DFT results

Crystal & Space group & System & Theory & Remark & Result \\
\hline
N_O defect in melt-quenched amorphous InGaZnO$_4$ (quench rate: 3 K/ps) & - & oxygen site, original nearest neighbors: Ga 1.82 Å, Zn 1.91 Å, In 2.07 Å & HISS & a learned potential made the glass; not checked against measurements, and a related check on crystals missed; a single hole may be bound too weakly; one site in one model & charge-state transition level (+1/0) under the CBM 1.67 eV; charge-state transition level (0/-1) under the CBM 0.52 eV; charge-state transition level (+1/0) referenced to the VBM 1.83 eV; charge-state transition level (0/-1) referenced to the VBM 2.97 eV \\
HfZrO4 & Pc & vacancy of O next to a vacancy of Zr, an ordered alloy, in its lowest form at each charge & DFT-r2SCAN & not checked against measurements & Ω$_{rel}$ for q = -3 with E$_F$ at the valence-band maximum 6.3 Å³; relaxation volume ΔV$_{rel}$ of the -3 charge state, Fermi energy at the conduction band edge 0.0 Å³ \\
amorphous Al$_2$O$_3$ surface with an OH density of 7.2 nm⁻² & - & MoO2Cl2 adsorbed on a full inhibitor layer of methanesulfonic acid (bound by MeSO3H + OH* → CH3SO3* + H2O; 3.6 per nm²), less one molecule per cell,, 1.11 nm² surface unit cell & transition-state theory on ωB97M-V//r2SCAN+rVV10 & not checked against measurements; one patch of a glass that a learned potential made; the slab has a lower form; with estimated vibrations & Arrhenius activation energy for molecular desorption (400 °C) 1.22 eV; log10(k$_{des}$/s⁻¹) for molecular desorption at 250 °C 5.8; log10(k$_{des}$/s⁻¹) for molecular desorption at 400 °C 8.4; log10(k$_{des}$/s⁻¹) for molecular desorption at 550 °C 10.1 \\
diffusion of the Co self-interstitial along the Σ9 (221)[1-10] symmetric tilt grain boundary in fluorite CoSi2 & - & - & DFT-r2SCAN & not checked against measurements & segregation energy referenced to the identical defect in bulk CoSi$_2$ (negative values favor segregation) -0.01 eV \\
Si$_{0.5}$Ge$_{0.5}$(100)-(2×1) slab with every dimer atom bonded to a single Cl & - & etch step (*Si)SiCl3 + HCl(g) → *SiH + SiCl4(g) (HCl breaking the last Si-Si back bond; once the site has reacted with 2 HCl), surface unit cell of 1.22 nm² & rev-vdW-DF2//r2SCAN+rVV10 & not checked against measurements; includes the strain of a crowded layer; one random arrangement of the alloy & adsorption energy E$_{ads}$ prior to reaction, with negative values for exothermic adsorption -0.16 eV; reaction energy at infinite separation of both reactants and products -1.42 eV; energy of reaction from the isolated reactants to the adsorbed products, without desorption -1.81 eV; product desorption energy 0.39 eV \\
H-passivated Si(001)-(2×1) with rebonded SB step edges & - & reaction BH3(g) + H* → BH2* + H2(g) (exchange with a surface group; the two bonds swap partners) at a surface Si atom that is rebonded to a step, surface cell area 4.73 nm² & HSE06-D3(BJ)//r2SCAN+rVV10 & not checked against measurements; a higher saddle may lie on the way; other bonds change too; the saddle covers only a later part of the step & reverse reaction barrier relative to the adsorbed product state 0.70 eV \\
glassy SiO$_2$ of low density & - & one Ne atom, energetically preferred site in one glass model, centered 3.07 Å from the nearest atom of the unperturbed network, closest approach Ne–O at 3.08 Å & r2SCAN on r2SCAN+rVV10 geometries & not checked against measurements; the glass is a bond-switching model & energy of solution from the gas phase (negative if energetically favourable) -0.04 eV \\
amorphous In-Ga-O with In:Ga = 1:1 & - & O atom (bonded to 1 In and 2 Ga; 3.92 Å from the defect) at interstitial H (charge -1; as a hydroxyl; nearest metals Ga at 2.3 Å, In at 2.5 Å, In at 2.8 Å, In at 3.1 Å and In at 3.4 Å) & HSE06 on r2SCAN geometries & such values missed their lab check; a learned potential made the glass; metals trap two of the electrons, and in HSE06 such forms are almost never as stable as charge +1; includes a lasting rearrangement of the glass & C_Q(¹⁷O) 6.68 MHz \\